First-principles data

With PBEsol, we obtain for the (10-10) face of Sc₂InN₃ (P-3m1) (8.5 Å thick) an ionization energy of 3.78 eV.
Calculations on the (11-20) face of ordered Mg₀.₅Cd₀.₅S (P3m1) (8.2 Å thick) with PBE0@PBE yield an ionization energy of 7.43 eV.
With PBE0@PBE, we obtain for the (110) face of SrCO₃ (Pnma) (8.4 Å thick) an ionization energy of 7.14 eV.
With PBEsol, we obtain for the (11-20) face of AlInO₃ (R3c) (10.3 Å thick) an ionization energy of 6.65 eV.